First-principles data

## substitutional tungsten (W_Zn) with additional hydrogen near the a-HfO2/a-InGaZn4O7 heterointerface, distance from interface 1 into the amorphous InGaZn4O7: 2.7 Å
HISS results
remark: one site in one model; a metastable level in HSE06; the glass itself may hold the carrier; includes a wider rearrangement of the stack; not checked against measurements
thermodynamic charge-state transition energy (+3/+2) measured from the valence band top of amorphous InGaZn4O7: 2.88 eV